Formula, Space group, System, Theory, Remark, Result
the aqueous half-reaction [GeF2(OH)2(H2O)2] + 2 e⁻ ⇌ [GeOF2]²⁻ + 3 H2O, -, -, PBE0-D3(BJ)/SMD//B3LYP-D4 with no outer waters and a literature proton hydration energy, the same calculation in ωB97M-V/SMD missed its lab check; the method's mean absolute error on like measurements is 0.38 V, E⁰ vs. standard hydrogen electrode -0.85 V
HfO2 on Ge(001), -, Hf atom (bonded to 6 O at 1.95 to 2.40 Å and 1 F at 2.43 Å; bonded to the added F; 2.2 Å into the amorphous HfO2 from the interface) at a Ge dangling bond (backed by three Ge) with added F (charge 0; at the interface) in a stack, HSE06 ΔSCF, atoms' shifts narrowly missed their lab check; one small model of the interface; the frozen core made Hf's shifts 21% too large in test molecules, "Hf 4f core-electron binding energy shift (ΔCEBE), zeroed at the interior average of the amorphous HfO2 film without the defect 0.64 eV"
zinc-blende cadmium(II) telluride, -, tantalum at the cadmium position (Ta_Cd), r²SCAN+rVV10, the spin is unsure, "number of unpaired spins in charge state +3 0.0; number of unpaired spins in charge state +2 1; number of unpaired spins in charge state +1 2; local magnetic moment on the Ta atom in charge state +2, within its PAW sphere 0.68 Bohr magnetons; local magnetic moment on the Ta atom in charge state +1, within its PAW sphere 1.28 Bohr magnetons"
tetragonal strontium titanium oxide, -, "mercury at the titanium position (Hg_Ti), charge -1, spin 1/2, about C1 symmetry, nucleus: Ti with 6 O at 1.87 to 2.08 Å, 3.93 Å from the atom with the most spin", PBEsol on HSE06 geometries, this charge is never the stable one; some of the distortion may be the host's own, "isotropic HFCC of titanium-47 -5.77 MHz; axial component of the ⁴⁷Ti hyperfine tensor, (A∥ − a_iso)/2 -1.56 MHz; quadrupole coupling constant eQV_zz/h for titanium-47 -19.5 MHz; atomic spin population (Voronoi partitioning) 0.015 electrons"
anatase TiO2 (I41/amd) doped with Ce on 6.25% of the Ti sites (1.8×10²¹ cm⁻³), -, "neutral dopants in a periodic supercell, undoped r2SCAN lattice parameters, without SOC", LAK on r²SCAN geometries, the same calculation in HSE06 missed its lab check; other states lie between the host-like edges, "calculated energy gap change due to doping, between the band edges of host character 0.063 eV"
P replacing Rh at the coincidence interface of RhAl(110) with O-terminated α-quartz SiO2(0001), -, "ground-state solute site, one solute per 1.25 nm² of interface, lattice-matched at 10:6 surface cells with a 0° twist, SiO2 strained by 0.9% and -1.1%", r²SCAN, "an idealized interface, with no sites tried inside the SiO2; the partner has distorted", closest P-Rh separation at the solute atom 2.39 Å; closest P-Al separation at the solute atom 2.79 Å; Bader charge of the P solute -0.27 e; volume of the Voronoi polyhedron around the P solute 16.0 Å³
"slab model of the orthorhombic Pca21 Hf0.5Zr0.5O2 (010) surface (free-standing, 6 cation layers)", -, "polar axis c, Hf and Zr in alternate planes, 2×1 cell, bare, doped with 2 La for Hf and 1 O vacancy per 53 Å² cell, dopants in the outermost cation layer", one-shot HSE06 on r²SCAN+rVV10 orbitals and geometries, not checked against measurements; includes a lasting rearrangement of the host, "solution energy (hexagonal La2O3 consumed, monoclinic HfO2 formed) -0.563 eV per La"
"EtCOOH adsorbed on Si(111), with one H on each top Si atom", -, "non-dissociative adsorption, θ = 0.87 nm⁻²", r²SCAN+rVV10, -, net charge of the adsorbed species by Bader partitioning -0.02 e; adsorption-induced vacuum level shift -0.20 eV
"hydroxylated monoclinic ZrO2(-111), with 4.5 bridging OH per nm²", -, "N atom (bonded to H, C and N; donating an H bond to O) of intact adsorbed 1,2,4-triazole, coverage 0.75 per nm²", r²SCAN ΔSCF on r²SCAN+rVV10 geometries, not checked against measurements, "core-level N 1s binding-energy shift (relative to N bonded to H, C and N in gaseous triazole) -1.42 eV; initial-state part of the N 1s shift (relative to N bonded to H, C and N in gaseous triazole) 0.01 eV; final-state (screening) part of the N 1s shift (relative to N bonded to H, C and N in gaseous triazole) -1.43 eV"
polar Pca2₁ phase of Hf0.25Zr0.75O2 with 6.25 cat.% Gd and compensating vacancies on 1.56% of O sites, -, "fully relaxed, single Zr23Hf7Gd2O63 SQS", DFT-LDA, not checked against measurements, mean optical dielectric constant 5.35
clean Mo(110) surface, -, "one impact of a neutral 25 eV Kr atom, θ = 0° from the surface normal, impact parameter b = 0.87 Å (Mo, top layer) and 0.84 Å (Mo, depth 2.1 Å), T_slab = 0 K, depth = 0 at the topmost host atom, negative above", r²SCAN molecular dynamics, "one trajectory, not a mean", instantaneous slab kinetic energy (t = 51.2 fs) 11.94 eV; instantaneous slab kinetic energy (t = 77 fs) 12.31 eV; instantaneous slab kinetic energy (t = 104.4 fs) 9.65 eV; instantaneous slab kinetic energy (t = 130.3 fs) 5.86 eV; instantaneous slab kinetic energy (t = 179.2 fs) 5.27 eV; instantaneous slab kinetic energy (t = 203.5 fs) 6.15 eV
N-vacancy defect near the interface of pseudomorphically strained Al0.5Ga0.5N on GaN(0001), -, "3.6 Å into GaN from interface 2, N-face GaN (000-1) / Al0.5Ga0.5N, 4-fold Ga coordination", HSE, one site in one model, integrated spin density in charge state +3 0.00 Bohr magnetons; shortest Ga-Ga distance across the vacancy in charge state +3 3.87 Å
hexagonal gallium(III) nitride, -, "pair made of boron at the gallium position and sulfur at the nitrogen position (B_Ga–S_N), charge +1, atom: B with 3 N at 1.59 to 1.60 Å and 1 S at 2.08 Å, part of the defect", r²SCAN, -, ground-state Bader charge of B 2.12 e
"In-Ga-Zn oxide (amorphous, 10:1:1 metal atomic ratio)", -, "In atom (bonded to 4 O; to 5 O without the defect; 2.52 Å from the defect) at an O vacancy holding one H (charge -1; as H on metal; the missing O was bonded to 4 In; nearest metals In at 2.0 Å, In at 2.5 Å, In at 2.5 Å, Ga at 2.7 Å and In at 3.2 Å)", LAK on r²SCAN geometries, "such values missed their lab check, which had only other elements; a learned potential made the glass; it may ionize in a larger cell; metals trap two of the electrons, and in HSE06 such forms are almost never as stable as charge +1; includes a lasting rearrangement of the glass; the sign means little, as η is near 1", ¹¹⁵In nuclear quadrupole coupling constant (C_Q) 234 MHz
amorphous Al2O3 with 7.2 OH per nm², -, "surface Al atom (bonded to 4 O, and to O of the adsorbate; 1.7 Å below the adsorbate-free surface's top heavy atom) beside intact adsorbed Hf(OtBu)4, coverage 0.45 per nm²", r²SCAN+rVV10, "one small patch, and a learned potential made the glass; the surface is metastable, as it has a lower form; partly dissociated, with a bond stretched by over 18%; a bond of the surface opens", d_min(Al–O) 1.82 Å; longest Al–O bond length 1.95 Å; Al–O(ads) bond length 1.83 Å
the gas-phase protolysis Ga(CH3)(OH)2 + H2O → Ga(OH)3 + CH4, -, -, r²SCAN-D4//ωB97X-D3(BJ), the same calculation in ωB97M-V missed its lab check on activation energies, "enthalpy of activation at 298 K (singlet pathway, from separated reactants) 51.1 kJ mol⁻¹"
one W atom adsorbed on two Pd monolayers grown pseudomorphically on Ru(0001), -, -, GGA-PBEsol, the same calculation in r2SCAN+rVV10 missed its lab check on metal adatoms; the added element's arrangement is assumed, "adatom adsorption energy, E_ads = E(slab+atom) − E(slab) − E(atom) -5.613 eV"
hafnium zirconate, "Pc, #7", "tantalum at the hafnium position (Ta_Hf), spin state with total moment 2 μB for defect charge -1 and 1 μB for defect charge -2", HSE, one charge is never the lowest (negative U); the host also self-traps holes; such energies were too low in their lab check, "Eem for hole capture at q = -2 (vertical, if radiative) 3.65 eV"
bare Pt(111) surface, -, "ordered monolayer of the phosphonic acid C6H2F5O3P (R-PO(OH)2 → RPO3H* + ½ H2, R = pentafluorophenyl), 4.28 molecules/nm², 2 per cell", BEEF-vdW on rev-vdW-DF2 geometries, this kind of calculation missed its lab check; such changes were mostly too negative, ΔWF upon coating -0.20 eV
the Si vacancy on Mo/Si-terminated C11b MoSi2(110), -, ideal cut, RPBE, the same calculation in r2SCAN missed its lab check on pure metals' adatoms; this ideal face wouldn't be stable in equilibrium; may not be converged with the cell's size, "E_f + Em, diffusion ∥ [-110], stoichiometric, 300 °C 1.57 eV; activation energy for diffusion perpendicular to [-110] (formation + migration), stoichiometric crystal at 300 °C 1.59 eV"
α-cristobalite SiO2(101) with a single-silanol density of 4.9 nm⁻², -, "band of the Si-O stretch of OH bonded to Hf and Si (one mode per cell) at the reacting site after the step O-Hf(OMe)3* + H2S → O-Hf(OMe)2(SH)* + MeOH (earlier: Hf(OMe)4 monomer binds at O-H and loses OMe as MeOH), 1.6 nm² surface cell", rev-vdW-DF2, "not checked against measurements; the product may have lower forms; less sure, as it couples to atoms that were held", "integrated IR absorption intensity per cell, polarised along the surface normal 30 km/mol"
interstitial Mg in amorphous SnO2, -, "net charge +2, mean of the cells", r²SCAN+rVV10 on r²SCAN geometries, not checked against measurements; a learned potential made the glass, energy barrier to migrate 10 Å from the most stable site 2.83 eV
"diffusion of H along the Ir(111)–α-quartz SiO2(0001) coincidence boundary, SiO2 being O-terminated", -, "13:4 coincidence cell, rotation angle 13.9°, SiO2 strained by -0.4% and -0.4%", RPBE, the same calculation in r2SCAN missed its lab check; an idealized interface, ΔE_sub of H relative to the most stable H state there 0.95 eV; interstitial hydrogen energy relative to the most stable hydrogen state there 0.00 eV
amorphous Ga2O3 (a-Ga2O3), -, "Ga atom (neighbours O at 1.85, 1.89 and 1.95 Å; H at 1.67 Å; nearest metal Ga at 2.95 Å; 1.52 Å from the defect) at an O vacancy holding one H (charge 0; as H on metal; the missing O was bonded to 3 Ga; nearest metals Ga at 1.5 Å, Ga at 1.7 Å, Ga at 2.7 Å, Ga at 2.8 Å and Ga at 3.4 Å)", LAK on r²SCAN geometries, not checked against measurements; a learned potential made the glass; the isotropic part lacks core polarization; this form is never the stable one in HSE06, A_iso(⁶⁹Ga) -1.1 MHz; principal value of A(⁶⁹Ga) with the smallest magnitude -24.1 MHz; principal ⁶⁹Ga HFCC (middle in magnitude) -30.8 MHz; largest-magnitude principal component of the gallium-69 hyperfine interaction 51.6 MHz